Simulation summary

At the ωB97M-V/SMD//B3LYP-D4 level, the second intermediate in the aqueous cleavage of the Ti-N bond of Ti(OH)3-NHTi(OH)3 (a cluster model of the oxidised surface of a nitride of Ti) by H2O2 (keeping its O-O bond) (3 further explicit waters, etchant at 1 mol/L, a path on which the metal first binds the new group; at this point: with the bond whole and a new group other than water on the metal) shows a WBI(Ti–N_leaving) of 0.41.